HSE06 predicts that YAgCd in C2/m (remark: doubtful: it relaxed to a cell whose proportions differ from the given one's by over 8%) has an incompressibility of 64 GPa. PBEsol gives In₄MnPd₅ in P4/mmm (remark: not the ground state) an incompressibility of 142 GPa. r2SCAN predicts that ZrPt5Cu2 in I4/mmm has an incompressibility of 224 GPa. r2SCAN predicts that MnRhCoAl in P4̄3m has an incompressibility of 165 GPa. PET-OMAD-S (machine-learned potential) gives LiHg₂TlTe₄ in Ama2 an incompressibility of 30 GPa. SevenNet-l3i5 (machine-learned potential) gives CaCu₃Si₂ in P6/mmm an incompressibility of 99 GPa. MACE-MPA-0 (machine-learned potential) gives TaRh₅ in Cmmm an incompressibility of 272 GPa. LDA gives Cs₂TlCl₅ in I4mm an incompressibility of 19 GPa. PBEsol gives Ti₂MoPd in P4/mmm an incompressibility of 179 GPa. r2SCAN predicts that MgAl₂Te₄ in Ama2 has an incompressibility of 30 GPa. r2SCAN predicts that TiTaIrCo₅ in Pmm2 has an incompressibility of 265 GPa. r2SCAN predicts that LaPt in P6₃/mmc has an incompressibility of 87 GPa. PET-OMAD-S (machine-learned potential) gives HfV₃In₂C₂ in P3m1 an incompressibility of 138 GPa. PET-OMAD-S (machine-learned potential) predicts that NbMo₅ in P3̄m1 has an incompressibility of 242 GPa. MACE-MPA-0+D3(BJ) (machine-learned potential) predicts that NaSrSbCl₆ in P312 has an incompressibility of 19 GPa. PBEsol predicts that NaGaGeSe₄ in I4̄ (same cell size and shape as AgGaGeSe₄) has an incompressibility of 36 GPa.